Pb2SbI [R-3m], (10-14) surface / r2SCAN+rVV10 / E_surf 0.35 J/m^2
NaNb3O8 (001) surface [Pmmn] / r²SCAN / E_surf 0.21 J/m^2
KNaBi2Ti4O12 [R3], (10-10) surface / r²SCAN / E_surf 0.97 J/m^2
Tb6PdSe5 [C2/m], (10-1) surface / r²SCAN / E_surf 0.71 J/m^2